CAN-type SiO2 at 360 K and 8 bar, 5% Cl2 in N2, emptied to 0.02 bar
functional: PBE-D4
gravimetric working capacity: 0.252 mmol/g